| formula | symmetry | case | functional | remark | result |
|---|---|---|---|---|---|
| SrLa2SnO6 | R-3, No. 148 | - | LDA | - | lowest q = 0 optical phonon frequency ν_opt (minus sign if imaginary) 117.6 cm⁻¹ |
| C23H11F5Se2S2 | P-1, No. 2 | - | HSE06+D3(BJ) | - | lowest q = 0 optical phonon frequency ν_opt (minus sign if imaginary) 32.26 cm⁻¹ |
| ordered Ge1.5Si1.5N4 | R3, No. 146 | under biaxial strain of -0.75% in the (0001) plane | GGA-PBEsol | - | lowest q = 0 optical phonon frequency ν_opt (minus sign if imaginary) 169.8 cm⁻¹; ε∞ (isotropic average) 5.159; orientationally averaged refractive index in the long-wavelength limit 2.271; ne − no 0.024 |
| WNb6 | C2/m, No. 12 | - | PET-OMAD-S (machine-learned potential) | - | lowest q = 0 optical phonon frequency ν_opt (minus sign if imaginary) 61.56 cm⁻¹ |
| K2ZnH4 | I4/mmm | - | SevenNet-0 (machine-learned potential) | - | lowest q = 0 optical phonon frequency ν_opt (minus sign if imaginary) 87.93 cm⁻¹ |
| InFeGaF6 | C2, No. 5 | - | HISS | - | lowest q = 0 optical phonon frequency ν_opt (minus sign if imaginary) 28.95 cm⁻¹ |
| Ga2Al4As5P | P3m1, No. 156 | - | PET-OMat-S (machine-learned potential) | - | lowest q = 0 optical phonon frequency ν_opt (minus sign if imaginary) 40.59 cm⁻¹ |
| ZnS | P3m1, No. 156 | at a pressure of 4 GPa | GGA-PBEsol | - | lowest q = 0 optical phonon frequency ν_opt (minus sign if imaginary) 12.66 cm⁻¹ |
| FeCo2Pb | Fm-3m, No. 225 | - | HSE | - | lowest q = 0 optical phonon frequency ν_opt (minus sign if imaginary) 123.9 cm⁻¹ |
| Hf2VB6 | P6/mmm, No. 191 | - | PET-MAD-S 1.6 (machine-learned potential) | - | lowest q = 0 optical phonon frequency ν_opt (minus sign if imaginary) 184.1 cm⁻¹ |
| Cd5HgS5Te | P3m1 | - | MACE-MPA-0 (machine-learned potential) | - | lowest q = 0 optical phonon frequency ν_opt (minus sign if imaginary) 19.32 cm⁻¹ |
| NbMn2Fe | P4/mmm, No. 123 | - | SevenNet-0 (machine-learned potential) | - | lowest q = 0 optical phonon frequency ν_opt (minus sign if imaginary) 114.4 cm⁻¹ |
| Ta3VRh2 | Fmm2, No. 42 | - | GGA-PBEsol | - | lowest q = 0 optical phonon frequency ν_opt (minus sign if imaginary) 94.50 cm⁻¹ |
| Fe4Ga3Ge | R3, No. 146 | - | MACE-MPA-0 (machine-learned potential) | - | lowest q = 0 optical phonon frequency ν_opt (minus sign if imaginary) 67.24 cm⁻¹ |
| Cd2Hg2Se3Te | P3m1, No. 156 | - | Stillinger-Weber (force field) | - | lowest q = 0 optical phonon frequency ν_opt (minus sign if imaginary) 34.93 cm⁻¹ |
| PdCo4Ag | F-43m | - | EAM (force field) | - | lowest q = 0 optical phonon frequency ν_opt (minus sign if imaginary) 50.80 cm⁻¹ |
| RbYbSe2 | P63/mmc | - | PET-OMat-S (machine-learned potential) | - | lowest q = 0 optical phonon frequency ν_opt (minus sign if imaginary) 28.44 cm⁻¹ |
| Rb2CaZn2S4 | C2/m, No. 12 | - | SevenNet-0 (machine-learned potential) | - | lowest q = 0 optical phonon frequency ν_opt (minus sign if imaginary) 45.30 cm⁻¹ |
| HfPo | P63/mmc, No. 194 | - | PET-MAD-S 1.6 (machine-learned potential) | - | lowest q = 0 optical phonon frequency ν_opt (minus sign if imaginary) 73.64 cm⁻¹ |
| TaCo6Ag5 | Cmmm, No. 65 | - | PET-OMat-S (machine-learned potential) | - | lowest q = 0 optical phonon frequency ν_opt (minus sign if imaginary) 38.98 cm⁻¹ |
| Mg2ZnAl2 | P2/m | - | HSE | - | lowest q = 0 optical phonon frequency ν_opt (minus sign if imaginary) 70.66 cm⁻¹ |
| NbS2 | I41/a | - | MACE-MPA-0 (machine-learned potential) | doubtful: it relaxed to a cell whose proportions differ from the given one's by over 8% | lowest q = 0 optical phonon frequency ν_opt (minus sign if imaginary) 19.19 cm⁻¹ |
| LaYCN2O2 | P3m1, No. 156 | - | SevenNet-0 (machine-learned potential) | - | lowest q = 0 optical phonon frequency ν_opt (minus sign if imaginary) 97.75 cm⁻¹ |
| CoRuZrSi2 | F222 | - | PET-OMat-S (machine-learned potential) | - | lowest q = 0 optical phonon frequency ν_opt (minus sign if imaginary) 98.28 cm⁻¹ |